SnGeSi6 (Cm), Cm order with 50% unlike pairs by PBE → relative energy E_rel (reference: P-42m ordering) -3.288 meV/atom